{"compound": "interstitial O near the interface of SiO2 on Si0.75Ge0.25(001) strained to Si", "system": "0.8 Å into the Si0.75Ge0.25 from interface 2, bonded to 2 Si at charge 0, bonded to 2 Si at charge -2", "method": "r²SCAN", "remark": "one site in one model; a metastable level in HSE06; its rebonding leaves an atom further out short of a bond; the same calculation in HSE06 missed its lab check", "energy of the -1/-2 transition level relative to the valence-band edge of Si0.75Ge0.25 [eV]": 0.07}